Crystal & Case & Functional & Remark & Energy relative to AbA BaB stacking [meV per unit cell] \\
\hline
bilayer of H-WSeTe (Te-W-Se from the bottom) on H-WSeTe (Se-W-Te from the bottom) in AbA AcA stacking & registry given bottom first, anions in caps & HSE06-D3(BJ) on r²SCAN+rVV10 geometries & not checked against measurements; sensitive to the layer spacing, which this method didn't relax & 187.29 \\